Simulation summary

At the GFN1-xTB (tight binding) level, GeSi11C2 (space group R3m) ((0001) in-plane biaxial strain of +2.4%) shows a density of states within about 0.4 eV of the Fermi level of 0.110 states/eV per atom. At the PET-OMat-S (machine-learned potential) level, Ni2PtFe (space group Pmmm) ((001) in-plane biaxial strain of +1.2%) shows a volume of 12.6 Å³/atom. At the MACE-MPA-0 (machine-learned potential) level, Al4MoTi (space group Amm2) shows a lowest optical phonon at the zone centre (negative if imaginary) of 148.5 cm⁻¹. At the LDA level, NbAgP2 (space group R-3m) shows a density of states within about 0.2 eV of the Fermi level of 0.375 states/eV per atom and a mean Fermi velocity of 3.516 10⁵ m/s. At the SCAN level, Hf2CaSrO6 (space group Fm-3m) shows a formation energy of -3.67 eV/atom. At the PET-OMat-S+D3(BJ) (machine-learned potential) level, Al5B2P7 (space group Imm2) ((001) in-plane biaxial strain of -1.5%) shows a volume of 17.1 Å³/atom. According to PBE+U, Mo2FeRbO8 (space group P-3m1) has a magnetic moment of 0.42 μB/atom. According to PBEsol, Al2PAs (space group R3m) has an electron effective mass of 0.31 m_e. According to PBEsol, a 2D form of Cd2SSe (remark: doubtful) has an electron affinity of 4.63 eV. According to AM05, W2NbTa (space group P2/m) (remark: doubtful: it includes the strain energy of another functional's geometry) has a formation energy of -0.06 eV/atom. At the HSEsol level, Ga2InAs3 (space group Imm2) ((010) in-plane biaxial strain of +0.5%) shows a calculated band gap of 0.78 eV. At the PET-MAD-S 1.6 (machine-learned potential) level, LaB6 (space group Pm-3m) shows a longitudinal speed of sound in a polycrystal of 7.290 km/s, a transverse speed of sound in a polycrystal of 4.418 km/s and an elastic Debye temperature of 666.5 K. Experiment gives it a Debye temperature of 404 K (298 K, from elastic constants, derived from measured elastic constants). At the PBE level, Mn2LaKO6 (space group P4/mmm) ((001)-layered antiferromagnetic order) (remark: doubtful: it includes the strain energy of another functional's geometry) shows an energy relative to the ferromagnetic start of -93.27 meV per Mn atom. According to LDA, CuO (space group P42/mmc) has a lattice constant a of 2.860 Å, a lattice constant c of 5.057 Å, a density of 6.387 g/cm³, a mean distance to the nearest neighbour of 1.909 Å, a shortest distance from Cu to its first shell of neighbours of 1.909 Å and a longest distance from Cu to its first shell of neighbours of 1.909 Å. Measurements on CuO (monoclinic, C2/c) find a density of 6.4 g/cm³ (298 K). According to LDA, PbHgRu4 (space group P-6m2) has a density of states within about 0.2 eV of the Fermi level of 1.390 states/eV per atom, a spin polarisation near the Fermi level of -11.18 % and a largest spin moment on one atom of 0.703 μB. At the PBEsol level, AlGaNAs (space group P3m1) ((0001) in-plane biaxial strain of +1%) shows a calculated band gap of 0.00 eV. According to r²SCAN, a 2D form of CsF (constrained to the TlF lattice) (remark: doubtful) has a hole mass (harmonic mean over directions) of 3.837 m_e. At the PBEsol level, PbSi7C5Ge3 (space group Pm) shows a density of states within about 0.4 eV of the Fermi level of 0.199 states/eV per atom. At the LDA level, Ga2CoRu (space group Fm-3m) shows a Poisson's ratio (Hill average) of 0.309, a longitudinal speed of sound in a polycrystal of 5.849 km/s, a transverse speed of sound in a polycrystal of 3.075 km/s and an elastic Debye temperature of 443.9 K. At the PBEsol level, Ga2HgSr2O6 (space group R-3m) shows a density of 5.651 g/cm³, a mean distance to the nearest neighbour of 1.953 Å, a lattice constant a of 5.856 Å, a lattice constant c of 18.15 Å and a mean distance from the Sr site to its 3 nearest neighbours of 2.476 Å. According to PBE+D3(BJ), Mo3WS6Se2 (space group Pm) has a formation energy of -0.91 eV/atom. At the PBE level, elpasolite (AlNaK2F6) ((111) in-plane biaxial strain of -0.75%) shows a lowest optical phonon at the zone centre (negative if imaginary) of 43.14 cm⁻¹, a mean electronic relative permittivity of 1.972, a long-wavelength refractive index (mean over directions) of 1.404 and a birefringence (extraordinary less ordinary index) of 0.000. In experiments on unstrained AlNaK2F6 (elpasolite, Fm-3m), the refractive index is 1.376 (at 589 nm). According to MACE-MPA-0 (machine-learned potential), SnInAg6 (space group P4/mmm) (remark: without LO-TO splitting) has a highest zone-center phonon of 126 cm-1. At the MACE-MPA-0 (machine-learned potential) level, Nb3TaS8 (space group Cmmm) shows a bulk modulus of 96 GPa.